Simulation summary

orthorhombic BiCdBaK<sub>2</sub>Sb (No. 26) by r²SCAN+rVV10 -> formation energy per atom -0.76 eV/atom
SrSO4 (I41/a) by DFT (r2SCAN) -> number of electrons in occupied 3p states per S atom 1.2, S 3p-band center vs. VBM (occupied states) -6.11 eV, number of electrons in occupied 2p states per O atom 5.0, O 2p-band center vs. VBM (occupied states) -2.77 eV
rhombohedral CrGaIn<sub>2</sub>Cl<sub>6</sub> (No. 148) by r²SCAN+U+rVV10 -> E above hull 78 meV per atom, theoretical density 3.61 g/cm³
cubic NpPbF<sub>6</sub> (No. 225) by r²SCAN shifted to the HSE06 gap -> photon energy at which the direct absorption coefficient reaches 10 μm⁻¹ 6.41 eV, absorption coefficient at 589 nm from direct transitions 0.00 per μm, theoretical maximum power conversion efficiency of a 0.5 μm thick solar cell from direct absorption 0.0 %
monoclinic CuPdCa<sub>2</sub> (No. 11) by DFT (r2SCAN) -> real part of the dielectric function at 633 nm -8.8, imaginary relative permittivity (2nk) at 633 nm 14
monoclinic TlLiGe<sub>2</sub>Cl<sub>6</sub> (No. 15) by r²SCAN+rVV10 -> number of electrons in occupied 3p states per Cl atom 5.4, Cl 3p-band center vs. VBM (occupied states) -2.52 eV
monoclinic ZnLa<sub>2</sub>Si (No. 11) by DFT (r2SCAN) -> number of electrons in occupied 3p states per Si atom 3.2, occupied Si 3p band center relative to the Fermi level -1.90 eV
orthorhombic WNb<sub>14</sub>Sb (No. 65) by DFT (r2SCAN) -> intensity reflection coefficient at 450 nm 54 %, intensity reflection coefficient at 550 nm 57 %, intensity reflection coefficient at 633 nm 61 %, intensity reflection coefficient at 650 nm 62 %
TaFeNiIr (Pmmm) by r²SCAN with spin–orbit coupling -> anisotropy constant K 1.52 MJ/m³, magnetic anisotropy energy (MAE) 0.51 meV per magnetic atom, μ₀H_a 9.4 T, magnetic hardness parameter κ 3.40, upper bound on (BH)_max 33 kJ/m³, magnetic polarization J (spin only) 0.41 T
trigonal CuIr<sub>2</sub> (No. 164) by DFT (r2SCAN) -> intensity reflection coefficient at 450 nm 68 %, intensity reflection coefficient at 550 nm 69 %, intensity reflection coefficient at 633 nm 73 %, intensity reflection coefficient at 650 nm 74 %
tetragonal AcFrF<sub>4</sub> (No. 123) by r²SCAN shifted to the HSE06 gap -> ordinary refractive index at 589 nm 1.56, refractive index n<sub>c</sub> at 589 nm 1.54
tetragonal Zr<sub>2</sub>Y<sub>2</sub>O<sub>5</sub>S<sub>2</sub> (No. 139) by hybrid DFT (HSE06) -> calculated band gap E<sub>g</sub> 3.38 eV